First-principles data

Crystal, Space group, Case, Method, Largest shift of a host atom [Å]
Al4InN5, "R-3m, no. 166", "neutral point defect N_i, 40-atom supercell", DFT-r2SCAN, 0.724
LiBC5, "Amm2, no. 38", "neutral point defect B_i, 28-atom supercell", DFT-PBE, 0.420
SnHfO4, "Cmmm, no. 65", "neutral point defect Li_i, 24-atom supercell", DFT-PBE, 0.131
Ga2AlP2Sb, Imm2, "neutral P interstitial, under -2.25% of biaxial strain in the (001) plane ({001} on the underlying tetragonal axes), 30-atom cell", DFT-PBEsol, 1.024